First-principles data

Within PBEsol ΔSCF on r²SCAN+rVV10 geometries, a surface Al atom (bonded to F and 4 O, and to F of the adsorbate; 1.8 Å below the adsorbate-free surface's top heavy atom) beside intact adsorbed MoF6 on amorphous Al<sub>2</sub>O<sub>3</sub> with 7.2 F atoms/nm² (coverage 0.90 per nm²) (remark: its lab check passed, but had no case like this; one small patch, and a learned potential made the glass; the surface is metastable, as it has a lower form; its calibration, in a metal, may not carry over; at best metastable, as a reacted form is lower) is found to have an E<sub>B</sub>(Al 2p3/2) (adsorbate-free surface E<sub>vac</sub> = 0, calibrated to one experimental line) of 81.68 eV.

Within r²SCAN+rVV10, the reaction Ru(chd)(CO)2* + H2 → Ru(chd)(CO)2(H2) (which leaves the surface) on amorphous SiO2 with 4.1 OH per nm², carrying the product of Ru(chd)(CO)3 → Ru(chd)(CO)2* + CO (1.45 nm² cell) (remark: one patch of a glass that a learned potential made; the precursor's own reaction is doubtful; the slab has a lower form) is found to have a d<sub>TS</sub>(Ru–H) of the bond formed in the reaction of 2.94 Å, a d<sub>TS</sub>(Ru–O) of the bond cleaved in the reaction of 2.98 Å, a lower bound for the imaginary normal-mode frequency of the first-order saddle point of 77 cm⁻¹ and a zero-point correction to the TS energy referenced to the separated reactants of 0.05 eV.

Ruthenium on the indium site in zincblende InSb (with the pure elements as reservoirs) was studied in HSE06 (remark: an unsure finite-size correction; a hybrid suits this metal reservoir poorly; not checked against measurements), where its E<sub>form</sub> (E<sub>F</sub> at midgap) equals 2.02 eV, its q minimizing the formation energy E<sub>f</sub>(q) at E<sub>F</sub> = E<sub>g</sub>/2 above the VBM equals 1 e, its defect formation energy at the valence band maximum (q = +1) equals 1.84 eV and its defect formation energy at the valence band maximum (q = 0) equals 2.04 eV.

Sodium interstitial migration in ZrN (space group No. 225) was studied in r²SCAN (remark: not checked against measurements), where its migration barrier in all three dimensions equals 1.30 eV and its highest saddle-point energy along the Na diffusion path relative to bulk Na equals 9.91 eV.

Within a mean-field microkinetic model on rev-vdW-DF2 (worse than guessing on published processes), thermal ALD of Rh on Rh(111) from RhCl3, then H2 (doses: 10 Pa for 2 s then 100 Pa for 10 s, with 5 s purges) (remark: this model missed its lab check; by-products leave only because the model's crowding weakens their binding; self-limited growth; growth may be false, as a reactant would probably just condense) is found to have a net Rh growth per cycle at 200 °C of 3.6 atoms/nm².

Within r²SCAN+rVV10, t-phase (P42/nmc) HfO<sub>2</sub> with an uncompensated O-vacancy concentration of 1.56% of O sites (clamped to the polar phase's (111) plane at +2% biaxial strain, in its own lowest orientation, Hf32O63 cell) (remark: the tetragonal cell is distorted, and is tetragonal only on average) is found to have a crystal density of 10.428 g/cc and an effective polar vibrational mode frequency of 234 cm⁻¹.

wurtzite AlN with Ca on 12.5% of the cation sites and Ge on 12.5% of the cation sites (stress-free, one quasi-random Al36Ca6Ge6N48 cell) was studied in LDA (remark: not checked against measurements), where its a-axis length equals 3.170 Å and its unit-cell parameter c equals 5.054 Å.

gaseous PbBr2 (name: lead dibromide) was studied in ωB97X-D3(BJ), where its vibrational wavenumber in the harmonic approximation (mode 1 out of 3, lowest first) equals 70 cm⁻¹, its vibrational wavenumber in the harmonic approximation (mode 2 out of 3, lowest first) equals 223 cm⁻¹ and its vibrational wavenumber in the harmonic approximation (mode 3 out of 3, lowest first) equals 234 cm⁻¹.

The reaction Ru(dmbd)(CO)3 → Ru(dmbd)(CO)2* + CO* (Ru(dmbd)(CO)3 = tricarbonyl(2,3-dimethylbutadiene)ruthenium) at a full inhibitor layer of pyridine (bound by pyridine → pyridine*; 2.5 per nm²), less one molecule per cell, on bare (0001) face of ruthenium (1.57 nm² cell, gas at 10 Pa) was studied in transition-state theory on optB88-vdW//r²SCAN+rVV10 (remark: not checked against measurements; an unconfirmed saddle; with estimated vibrations), where its Arrhenius activation energy referenced to the adsorbed state at 250 °C equals 0.07 eV, its log10 k<sub>fwd</sub> (k<sub>fwd</sub> in s⁻¹, adsorbed reactant) at 250 °C equals 12.4, its log10 k<sub>r</sub> (reverse reaction, k<sub>r</sub> in s⁻¹) at 250 °C equals 7.5 and its log10 of the reaction probability per surface collision at 250 °C equals 0.0.

Within RPBE//r²SCAN+rVV10, the reaction Ti* + NbF5(g) → [1 Nb in Ti's place, with 1 F adsorbed]* + TiF4(g) at a top Ti atom (originally bonded to 5 O) on adsorbate-free rutile-type TiO<sub>2</sub>(110) (1.15 nm² cell) (remark: not checked against measurements; sensitive to the slab's thickness) is found to have a ΔE<sub>conv</sub> of -0.81 eV.

BiI3-type VI<sub>3</sub> was studied in r²SCAN+rVV10//rev-vdW-DF2 (remark: not checked against measurements; open d shells are described poorly without a U), where its free energy of formation at 200 °C from solid vanadium and I2 gas at 1 bar, with harmonic phonons equals -0.707 eV atom⁻¹, its free energy of formation at 300 °C from solid vanadium and I2 gas at 1 bar, with harmonic phonons equals -0.648 eV atom⁻¹ and its free energy of formation at 400 °C from solid vanadium and I2 gas at 1 bar, with harmonic phonons equals -0.590 eV atom⁻¹.

the aqueous cleavage of the Si-N bond of Si(NH2)(OH)2-N(SiH3)2 (a cluster model of silicon nitride) by HF (3 further explicit waters, etchant at 1 mol/L, an alternative to the lowest path found, associative path) was studied in LC-ωPBE-D3(BJ)/SMD//B3LYP-D4 (remark: this method missed its lab check; ωB97M-V's Si-N barriers are far below those from measured etch rates), where its activation free energy at 25 °C (largest rise from the reactants or any earlier minimum) equals 74.0 kJ mol⁻¹.

Within PBEsol, monoclinic (P21/c) ZrO2 with Mg on 6.25% of the cation sites and compensating vacancies on 3.12% of the O sites (clamped to the polar phase's (001) plane at -2% biaxial strain, in its own lowest orientation, one quasi-random Zr30Mg2O62 cell) (remark: not checked against measurements) is found to have a mean static dielectric constant at fixed strain of 18.7, an out-of-plane static dielectric constant (constant strain, long axis parallel to the film normal, twofold axis perpendicular to it) of 16.5, an orientationally averaged ε<sub>∞</sub> of 5.15, a smallest principal component of the clamped static dielectric tensor of 16.4, an intermediate principal static κ at fixed strain of 19.6 and a largest principal static relative permittivity ε^S of 20.1.

Within rev-vdW-DF2//r²SCAN+rVV10, the reaction AlMe2(OiPr) → AlMe(OiPr)* + Me* (AlMe2(OiPr) = isopropoxodimethylaluminium) on bare W(110) (1.13 nm² cell) (remark: r2SCAN+rVV10 missed its lab check on barriers; an unconfirmed saddle) is found to have a ΔE‡ (from the adsorbed state) of 0.03 eV and an E<sub>TS</sub> − E(separated reactants) of -2.55 eV.

Within HSE06 on r²SCAN geometries, an O atom (neighbours Ga at 1.82 Å (which has 3 O), Zn at 1.94 Å (4 O), Zn at 1.96 Å (4 O); 3.13 Å from the defect) at an O vacancy holding one H (charge 0; as H on metal; the missing O was bonded to 3 In and 1 Ga; nearest metals In at 2.2 Å, Ga at 2.5 Å, In at 2.7 Å, In at 2.9 Å and Zn at 3.4 Å) in amorphous In-Ga-Zn oxide (In:Ga:Zn = 5:1:6) (remark: a learned potential made the glass; it may ionize in a larger cell; this form is never the stable one in HSE06) is found to have a s-like net spin within the atom's PAW radius of 0.008 electrons and a p contribution to the atom's net spin in its projector augmented-wave (PAW) sphere of 0.064 electrons.

Within PBEsol + Landauer transport, the Σ3 (112) symmetric tilt grain boundary about the [1-10] axis in CsCl-type NiAl, with Ta substituting for Ni (2.49 solute atoms per nm²) (remark: the same calculation in r2SCAN missed its lab check on pure metals' clean boundaries; may not be converged) is found to have a change in specific resistance relative to the clean grain boundary of 0.431 fΩ m², an AR of 0.712 fΩ m², a mean electron reflectivity of 42.7 % and a Landauer conductance per unit cross-sectional area of 0.6005 ×10¹⁵ S/m².

Within r²SCAN, an In atom (bonded to 6 O; 2.89 Å from the defect) at interstitial H (charge +1; as a hydroxyl; nearest metals Zn at 2.5 Å, Zn at 2.7 Å, Zn at 2.8 Å, In at 2.9 Å and Ga at 3.6 Å) in non-crystalline In–Ga–Zn oxide with [In]:[Ga]:[Zn] = 4:2:3 (remark: not checked against measurements; a learned potential made the glass; without the cell's charged background, about 0.2 eV higher per unit of positive charge; with the core hole its sign may differ) is found to have an In 1s binding energy shift in the initial-state approximation, relative to the In mean in the pristine film of 0.58 eV and an initial-state chemical shift of the In 1s XPS binding energy from the same atom's defect-free value of 0.21 eV.

The reaction Zn(Me2amd)* + Cl* → Zn vacancy + ZnCl(Me2amd)(g) (Me2amd = N,N'-dimethylacetamidinate) at a top Zn atom (originally bonded to 4 Cl) on δ-ZnCl2(100) (1.82 nm² cell) was studied in RPBE//r²SCAN+rVV10 (remark: not checked against measurements), where its desorption energy of the volatile etch product equals 0.78 eV.

Within transition-state theory on rev-vdW-DF2//r²SCAN+rVV10, the reaction WF4* → WF3* + F* (further dissociation; following WF6 → WF5* + F* and then WF5* → WF4* + F*; the grafted W is bonded to four Mo of the surface) on Mo(110) surface, no adsorbates or surface termination groups (1.12 nm² cell) (remark: not checked against measurements) is found to have a log10 of the rate constant in s⁻¹ at 100 °C of 4.1, a log10 of the rate constant in s⁻¹ at 200 °C of 5.9, a log10 of the rate constant in s⁻¹ at 300 °C of 7.1 and a log10 of the rate constant in s⁻¹ at 400 °C of 7.9.

Within ωB97M-V//PBE0-D3(BJ), the gas-phase reaction Fe(CO)4(PH3) → Fe(CO)4 + PH3 (remark: this method missed its lab check; unsure, as CCSD(T) disagrees; a ground state's spin is unsure) is found to have a DH_298 (bond dissociation enthalpy) of 115.6 kJ mol⁻¹, a Δ<sub>r</sub>G (298 K, 1 bar) of 62 kJ mol⁻¹, a Δ<sub>r</sub>G (500 K, 1 bar) of 25 kJ mol⁻¹ and a Δ<sub>r</sub>G (700 K, 1 bar) of -12 kJ mol⁻¹.

alpha-MoB (r2SCAN structure) was studied in HSE06 + Boltzmann transport with a constant mean free path (remark: not checked against measurements), where its transverse orbital magnetoresistance ratio averaged over three axes for field times mean free path of 100 T nm equals 1.1 %, its transverse orbital magnetoresistance ratio averaged over three axes for field times mean free path of 1000 T nm equals 36 %, its longitudinal orbital MR (three-axis average, field × mean free path = 100 T nm) equals 0.58 % and its longitudinal orbital MR (three-axis average, field × mean free path = 1000 T nm) equals 17 %.

Within ωB97X-D3(BJ), gaseous NbEtCl4⁻ (doublet, anion of: tetrachloro(ethyl)niobium) is found to have a zero-point energy of 1.891 eV.

removal of one neutral oxygen atom from SbOF<sub>3</sub>⁺ in vacuum to leave SbF<sub>3</sub>⁺ was studied in ωB97M-V//ωB97X-D3(BJ) (remark: not checked against measurements), where its energy of dissociation at 0 K equals 2.25 eV.

Within r²SCAN+rVV10, the ligand transfer F* + In(CH3)3 → CH3* + InF(CH3)2, which hands CH3 to a top Hf atom (originally bonded to 5 F and 1 O) on amorphous HfO<sub>2</sub> with 6.7 F/nm² (1.19 nm² cell) (remark: not checked against measurements; one patch of a glass that a learned potential made; the surface is metastable, as it has a lower form) is found to have a binding energy of the reactant on the surface before reaction (negative if bound) of -1.19 eV, a ΔE<sub>rxn</sub> (separated reactants → adsorbed products, before desorption) of -0.51 eV and a ΔE<sub>rxn</sub> (separated reactants → separated products, lowest-energy surface configuration found) of 0.97 eV.

Si_db + Cl (site back-bonded to three Si) near the interface of a HfO<sub>2</sub> film on a Si(001) substrate (0.6 Å into the Si from interface 1, the upper (001) face of Si against HfO2) was studied in HISS (remark: one site in one model; the site was built around H, so may be tight; a lower structure may be missing; not checked against measurements), where its passivation energy E<sub>pass</sub> vs. molecular Cl<sub>2</sub> (E<sub>F</sub> = E<sub>v</sub> + E<sub>g</sub>/2 of Si, exothermic if negative) equals -1.87 eV and its HCl passivation energy E<sub>pass</sub> with 1/2 H<sub>2</sub> evolved (E<sub>F</sub> = E<sub>v</sub> + E<sub>g</sub>/2 of Si, exothermic if negative) equals -0.85 eV.

Within LAK on r²SCAN geometries, Ia-3 In<sub>2</sub>O<sub>3</sub> with 9.5×10²⁰ Ge atoms/cm³ occupying 3.12% of the In positions (periodic array of neutral dopants, site beside 6 O, at the undoped r2SCAN lattice, site symmetry -3, no spin-orbit coupling) (remark: not checked against measurements; another form is close in energy, and other methods may prefer it) is found to have a doped-to-undoped band velocity ratio at the Fermi surface, corrected for supercell band folding of 0.99, an unfolded spectral weight at the Fermi wave vector k<sub>F</sub> of 97 %, a Ge character of the band at the Fermi surface of 2.4 % and a fraction of the band on the replaced host atom prior to doping, at the Fermi surface of 1.8 %.

the RhCl2 + HCl abstraction channel of the gas-phase H + RhCl3 reaction was studied in CCSD(T)//ωB97X-D3(BJ) (remark: the same calculation in ωB97M-V missed its lab check on activation energies; a ground state's spin is unsure; a large T1 diagnostic; its basis overbinds saddles with such heavy atoms, so the barrier is probably too low), where its Δ‡H at 298 K (doublet PES, referenced to separated reactants) equals -209.6 kJ mol⁻¹.

Within rev-vdW-DF2//r²SCAN+rVV10, the removal of one surface atom as Pt(g) on Pt(110) surface carrying 4.6 adsorbed chlorine atoms per nm², with no termination before adsorption (0.87 nm² cell) (remark: not checked against measurements; an upper bound) is found to have a removal energy of the most easily removed site found, with surface species providing any ligands of 6.12 eV.

Within r²SCAN, cobalt on the nitrogen site in MoN (space group No. 62) is found to have a Co Bader charge of -0.62 e, a μ(Co) of 0.0 μ_B, a defect relaxation volume of 7.7 Å^3, a closest Co-Mo contact of 2.26 Å and a closest Co-N contact of 2.87 Å.

the gas-phase reaction PtF3 → PtF2 + F was studied in a collision-limit estimate on ωB97M-V//PBE0-D3(BJ) (remark: not checked against measurements; spin-orbit coupling is treated only roughly), where its upper-limit estimate of log10(k<sub>∞</sub> / s⁻¹) at T = 200 °C equals -9.2, its upper-limit estimate of log10(k<sub>∞</sub> / s⁻¹) at T = 300 °C equals -4.9 and its upper-limit estimate of log10(k<sub>∞</sub> / s⁻¹) at T = 400 °C equals -1.9.

gaseous IrClBr3 (name: tribromochloroiridium) was studied in ωB97X-D3(BJ) (remark: a ground state's spin is unsure), where its Hirshfeld atomic charge of Ir equals 0.29 e, its Hirshfeld atomic charge of Cl equals -0.14 e, its lowest Br Hirshfeld atomic charge equals -0.10 e, its maximum Hirshfeld partial charge among the Br atoms equals -0.03 e, its Hirshfeld spin density on Ir equals 0.61 and its Hirshfeld spin density on Cl equals 0.14.

Ru_i in amorphous Ga<sub>2</sub>O<sub>3</sub> (charge +4, mean over cells' lowest sites) was studied in r²SCAN (remark: a learned potential made the glass), where its q<sub>Bader</sub>(Ru) equals 1.81 e and its net spin moment equals 2 μ_B.